| Compound | Space group | Case | Functional | Computed energy gap [eV] | measured |
|---|---|---|---|---|---|
| tetragonal Nb₂Mo | I4/mmm | - | MS-B86bl | 0.00 | - |
| W₂SnTe₂S₂Se₂ | - | 2D sheet | LDA | 0.00 | - |
| (010)-oriented alpha-PbO2-type MgF₂ surface | - | 11.1 Å film | sX-LDA | 8.83 | bulk MgF2 (P42/mnm): band gap = 12.0 eV |
| (11-20)-oriented rhombohedral BaNi₃ surface | R-3m | 4.1 Å film | HISS | 0.00 | - |
| Ca2ZrO4 | Pbam | (100) surface, 5.7 Å film | HSE06 | 3.11 | - |
| (100)-oriented tetragonal CdSnWO₆ surface | P4₂nm | 7.3 Å film | HSE06 | 3.90 | - |
| monoclinic In₂AlAs₂Sb | C2/m | - | HSE06 | 0.00 | - |
| monoclinic NaLa₂TlSe₃S | Pm | - | HSE06 | 2.24 | - |
| ZrBrCl | R3m | sheet, 1 layer | HSE06+D3(BJ) | 1.46 | - |
| monoclinic Li₃Ba₂NbN₄ | C2/c | - | r2SCAN | 2.82 | - |
| (100)-oriented orthorhombic V₂WCr₃ surface | Cmmm | 4.1 Å film | r2SCAN | 0.00 | - |
| cubic Sr₂NF | Fd-3m | - | vdW-DF2 | 1.19 | - |